Simulation summary

orthorhombic TiNb3Re2B4 [Cmcm, No. 63] by DFT-r2SCAN → calculated band gap 0.00 eV
Mn4GeSi [P2/m] by DFT-r2SCAN → calculated band gap 0.00 eV
triclinic Cs8NbMo3O16 [P-1, No. 2] by r2SCAN+U → calculated band gap 4.21 eV
ZrO2 [P42/nmc] by DFT-HSE06 → calculated band gap 5.71 eV; vs lab value: band gap = 5.8 eV (tetragonal)
triclinic LaMoO5 [P-1, No. 2] by DFT-r2SCAN → calculated band gap 2.50 eV
cubic La3Sb5O12 [I-43m, No. 217] by DFT-HSE06 → calculated band gap 4.35 eV
hexagonal SiC [P6_3, No. 173] by DFT-HSE06 → calculated band gap 3.28 eV; vs lab value: SiC (4H): band gap = 3.2 eV (approximate value)
monoclinic NaTaMoO6 [C2/c, No. 15] by DFT-HSE06 → calculated band gap 3.51 eV